DFT results

crystal & space group & case & functional & remark & result \\
\hline
intermetallic LiZrNiIn & P4/nmm, #129 & - & HISS+SOC & doubtful: it includes the strain energy of another functional's geometry & E − E(F-43m ordering) 243.1 meV atom⁻¹ \\
LaCoAs2 (lanthanum cobalt arsenide) & P4/nmm, #129 & in the LaCoSb2 lattice & PBEsol+DMFT & - & computed E_gap 0.00 eV \\
cubic potassium manganese chloride & - & -1% (111) biaxial strain & PBEsol & - & average volume per atom 23.6 A^3/atom \\
Cs2LiRhF6 & P-3m1 & - & PBEsol & - & heat of formation -2.42 eV/atom \\